amorphous Al2O3 with 7.2 OH per nm², N atom (bonded to 2 C and Si, and to Al of the surface) of intact adsorbed SiH2(NMe2)2, coverage 0.90 per nm² by PBEsol ΔSCF on r²SCAN+rVV10 geometries (remark: its lab check passed, but had no case like this; one small patch, and a learned potential made the glass; the surface is metastable, as it has a lower form) → BE(N 1s) relative to E_vac of the surface prior to adsorption (single-line experimental calibration) 404.87 eV
orthorhombic Hf0.5Zr0.5O2 between TiN(111) electrodes with 5.6 more O per nm², N atom (bonded to 6 Ti at 2.06 to 2.16 Å; 1.0 Å into the electrode from the electrode's outer plane that the polarization points towards) in a stack by r²SCAN ΔSCF (remark: atoms' shifts narrowly missed their lab check; one small model of the interface; the oxide has a head-to-head domain wall) → N 1s binding energy relative to the Fermi level, calibrated to one measured line 397.64 eV, EB(N 1s) − mean EB(N 1s, electrode interior) 0.67 eV
(2×1)-reconstructed Si(100) surface with one Si–OH and one Si–H per dimer, all Si–OH on the same side of the row, N atom (in a molecule with no bond to the surface; bonded to 2 H and C; accepting an H bond from O, donating an H bond to O) of intact adsorbed aniline, coverage 0.85 per nm² by HSE06 ΔSCF on r²SCAN+rVV10 geometries → BE(N 1s) relative to E_vac of the surface prior to adsorption (single-line experimental calibration) 404.37 eV
gaseous benzotriazole, N atom (bonded to 2 N), isolated molecule by PBEsol ΔSCF on r²SCAN+rVV10 geometries → N 1s core ionization energy (vacuum-level reference, calibrated using one measured peak) 406.22 eV, ΔBE(N 1s) vs. gas-phase NH₃ (reference N bonded to 3 H) 0.70 eV
bare AlN(101̄0) surface, surface N atom (bonded to 3 Al, and to Al of the adsorbate; level with the adsorbate-free surface's top heavy atom) beside intact adsorbed AlMe3, coverage 1.08 per nm² by HSE06 ΔSCF on r²SCAN+rVV10 geometries (remark: its lab check passed, but had no case like this; at best metastable, as a reacted form is lower) → BE(N 1s) relative to E_vac of the surface prior to adsorption (single-line experimental calibration) 401.01 eV, N 1s chemical shift referenced to the substrate's own N 1s line -0.11 eV
(101) surface of α-cristobalite SiO₂ with a single-silanol density of 4.9 nm⁻², N atom (in C10H25HfN2O; bonded to 2 C and Hf; one of 2 alike) of the adsorbed product of the step O-Hf(NEtMe)3* + tBuOH → O-Hf(NEtMe)2(OtBu)* + HNEtMe (earlier: Hf(NEtMe)4 binds at O-H and loses NEtMe as HNEtMe), coverage 0.61 per nm² by r²SCAN ΔSCF on r²SCAN+rVV10 geometries (remark: its lab check passed, but had no case like this; the product may have lower forms) → BE(N 1s) relative to E_vac of the surface prior to adsorption (single-line experimental calibration) 402.63 eV
β-Si3N4(0001) with 6.0 NH2 and 6.0 NH per nm², surface N atom (bonded to 2 H and Si, and to Hf of the adsorbate; 0.1 Å above the adsorbate-free surface's top heavy atom) beside the adsorbed product of the step Hf-N-H* + AlMe3 → Hf-N-AlMe2* + CH4 (earlier: HfCl4 binds at N-H and loses Cl as HCl, then NH3 replaces the grafted group's Cl with NH2, releasing HCl (three times)), coverage 0.67 per nm² by PBEsol ΔSCF on r²SCAN+rVV10 geometries (remark: its lab check passed, but had no case like this; the product may have lower forms) → BE(N 1s) relative to E_vac of the surface prior to adsorption (single-line experimental calibration) 402.50 eV, N 1s chemical shift referenced to the substrate's own N 1s line 1.95 eV
gaseous (tert-butylimido)tris(ethylmethylamido)tantalum (Ta(NtBu)(NEtMe)3), N atom (bonded to 2 C and Ta; one of 3 alike), isolated molecule by r²SCAN ΔSCF on r²SCAN+rVV10 geometries (remark: its lab check passed, but lacked some of these elements) → N 1s core ionization energy (vacuum-level reference, calibrated using one measured peak) 402.97 eV, ΔBE(N 1s) vs. gas-phase NH₃ (reference N bonded to 3 H) -2.55 eV, N 1s initial-state shift vs. N bound to 3 H in NH₃(g) -0.10 eV, screening term in ΔEB(N 1s) relative to N bound to 3 H in NH₃(g) -2.45 eV
TiN(001)–monoclinic HfO₂(010)–TiN(001) sandwich structure, mean line of the regular N atoms inside the electrode in a stack by LAK ΔSCF on r²SCAN geometries (remark: one small model of the interface; the stack has a lower, rebuilt form) → N 1s binding energy relative to the Fermi level, calibrated to one measured line 396.97 eV
clean (100) facet of the cubic polymorph of TaN (distorted structure), N atom (in N2; bonded to N) of reacted N2O (split into N2 (on Ta) and O (on Ta)), coverage 0.65 per nm² by RPBE ΔSCF on r²SCAN+rVV10 geometries (remark: its lab check passed, but had no case like this; the thin slab distorts; the surface is metastable, as it has a lower form; the slab is probably too thin, so it may be 0.4 eV off; other products may be lower) → N 1s binding energy (referenced to the Fermi level, calibrated to one measured line) 399.02 eV, N 1s chemical shift referenced to the substrate's own N 1s line 0.57 eV
TaN(001)/a-Al₂O₃/TaN(001) stack with 4.8 extra O atoms per nm², N atom (bonded to 5 Ta at 2.07 to 2.34 Å; 2.3 Å from the defect's centre; 4.0 Å into the electrode from the electrode's outer plane) at interstitial O (3.3 Å into the electrode from the electrode's outer plane) in a stack by PBEsol ΔSCF on r²SCAN geometries (remark: atoms' shifts narrowly missed their lab check; one small model of the interface; the stack has a lower, rebuilt form; includes a wider rearrangement of the stack) → N 1s binding energy relative to the Fermi level, calibrated to one measured line 397.41 eV, N 1s core-level shift relative to the mean binding energy inside the defect-free electrode -1.01 eV, initial-state component of the N 1s binding-energy shift, referenced to the average peak position inside the electrode in the defect-free structure -0.97 eV, contribution of final-state effects to the nitrogen 1s XPS shift from the mean peak position inside the electrode of the defect-free system -0.04 eV
GaN(0001) slab with a mixed top termination of 75% Ga–NH₂ and 25% Ga–NH₃, surface N atom (bonded to 2 H and Ga; accepting 2 H bonds from N, donating 2 H bonds to N; level with the surface's top heavy atom; one of 9 alike) by PBEsol ΔSCF on r²SCAN+rVV10 geometries (remark: its lab check passed, but had no case like this; the slab has an unscreened polarization field) → N 1s core ionization energy (vacuum-level reference, calibrated using one measured peak) 401.92 eV
Mo(110), with half a layer of O in threefold hollows (2×1), N atom (bonded to 2 H and N, and to Mo of the surface; one of 2 alike) of intact adsorbed N2H4, coverage 0.89 per nm² by PBEsol ΔSCF on r²SCAN+rVV10 geometries → N 1s binding energy (referenced to the Fermi level, calibrated to one measured line) 401.18 eV
hydroxylated monoclinic HfO₂(001) surface (7.6 bridging OH/nm²), N atom (in C6H16HfN2; bonded to 2 C and Hf) of the adsorbed product of the step O-H* + O-Hf(NEtMe)3* → (O)2Hf(NEtMe)2* + HNEtMe (earlier: Hf(NEtMe)4 binds at O-H and loses NEtMe as HNEtMe), coverage 0.95 per nm² by HSE06 ΔSCF on r²SCAN+rVV10 geometries (remark: its lab check passed, but had no case like this; the product may have lower forms) → BE(N 1s) relative to E_vac of the surface prior to adsorption (single-line experimental calibration) 402.75 eV
clean Ru(0001) surface, N atom (in C8H20N2Si; bonded to H, C and Si) of reacted SiH2(NHtBu)2 (split into C8H21N2Si (on Ru) and H (on Ru)), coverage 0.63 per nm² by r²SCAN ΔSCF on r²SCAN+rVV10 geometries (remark: its lab check passed, but had no case like this; other products may be lower) → N 1s binding energy (referenced to the Fermi level, calibrated to one measured line) 397.85 eV
bare TiN(100) surface, surface N atom (bonded to 2 Ti, and to N of the adsorbate; 1.1 Å above the adsorbate-free surface's top heavy atom) beside adsorbed atomic N, coverage 0.86 per nm² by r²SCAN ΔSCF on r²SCAN+rVV10 geometries (remark: its lab check passed, but had no case like this; a bond of the surface opens) → N 1s binding energy (referenced to the Fermi level, calibrated to one measured line) 397.09 eV, N 1s chemical shift referenced to the substrate's own N 1s line -0.13 eV, N 1s initial-state shift vs. the substrate line -0.01 eV, N 1s XPS shift due to final-state effects, measured from the substrate's own peak -0.12 eV
bare Cu(100), N atom (bonded to 2 C, and to Cu of the surface) of intact adsorbed pyridine, coverage 0.99 per nm² by r²SCAN ΔSCF on r²SCAN+rVV10 geometries (remark: its lab check passed, but had no case like this) → N 1s binding energy (referenced to the Fermi level, calibrated to one measured line) 398.03 eV
hydroxylated monoclinic ZrO₂(1̄11) surface (4.5 bridging OH/nm²), N atom (in C6H4N3; bonded to N and C; accepting an H bond from O) of reacted benzotriazole (split into C6H4N3 (on Zr) and H (on O)), coverage 0.75 per nm² by r²SCAN ΔSCF on r²SCAN+rVV10 geometries (remark: its lab check passed, but had no case like this; other products may be lower) → BE(N 1s) relative to E_vac of the surface prior to adsorption (single-line experimental calibration) 404.08 eV
gaseous bis(tert-butylamino)silane (SiH2(NHtBu)2), N atom (bonded to H, C and Si; one of 2 alike), isolated molecule by RPBE ΔSCF on r²SCAN+rVV10 geometries → N 1s core ionization energy (vacuum-level reference, calibrated using one measured peak) 403.47 eV, ΔBE(N 1s) vs. gas-phase NH₃ (reference N bonded to 3 H) -2.05 eV
bare NiAl(110) surface, N atom (bonded to 2 H and N, and to Al of the surface) of intact adsorbed N2H4, coverage 1.08 per nm² by r²SCAN ΔSCF on r²SCAN+rVV10 geometries (remark: its lab check passed, but had no case like this) → N 1s binding energy (referenced to the Fermi level, calibrated to one measured line) 400.88 eV
clean a-InGaZnO₄ slab, N atom (bonded to 2 C and Si, and to Zn of the surface) of intact adsorbed SiH3(NMe2), coverage 0.86 per nm² by r²SCAN ΔSCF on r²SCAN+rVV10 geometries (remark: its lab check passed, but had no case like this; one small patch, and a learned potential made the glass; at best metastable, as a reacted form is lower) → BE(N 1s) relative to E_vac of the surface prior to adsorption (single-line experimental calibration) 404.51 eV
gaseous tris(N,N'-diisopropylformamidinato)yttrium (Y(iPr-fmd)3), N atom (bonded to 2 C and Y; one of 6 alike), isolated molecule by HSE06 ΔSCF on r²SCAN+rVV10 geometries (remark: its lab check passed, but lacked some of these elements) → N 1s core ionization energy (vacuum-level reference, calibrated using one measured peak) 402.73 eV, ΔBE(N 1s) vs. gas-phase NH₃ (reference N bonded to 3 H) -2.79 eV
gaseous tetrakis(ethylmethylamido)zirconium (Zr(NEtMe)4), N atom (bonded to 2 C and Zr; one of 4 alike), isolated molecule by RPBE ΔSCF on r²SCAN+rVV10 geometries (remark: its lab check passed, but lacked some of these elements) → N 1s core ionization energy (vacuum-level reference, calibrated using one measured peak) 402.59 eV, ΔBE(N 1s) vs. gas-phase NH₃ (reference N bonded to 3 H) -2.93 eV
clean Rh(111) surface, N atom (bonded to 2 H and C, and to Rh of the surface) of intact adsorbed aniline, coverage 1.01 per nm² by r²SCAN ΔSCF on r²SCAN+rVV10 geometries (remark: its lab check passed, but had no case like this) → N 1s binding energy (referenced to the Fermi level, calibrated to one measured line) 400.29 eV
Ir(111) slab with a p(2×2) array of O adatoms in threefold fcc positions (¼ monolayer), N atom (bonded to 2 C and Ti, and to Ir of the surface; one of 2 alike) of intact adsorbed Ti(NMe2)4, coverage 0.98 per nm² by RPBE ΔSCF on r²SCAN+rVV10 geometries (remark: its lab check passed, but had no case like this; partly dissociated, with a bond stretched by over 18%) → N 1s binding energy (referenced to the Fermi level, calibrated to one measured line) 397.78 eV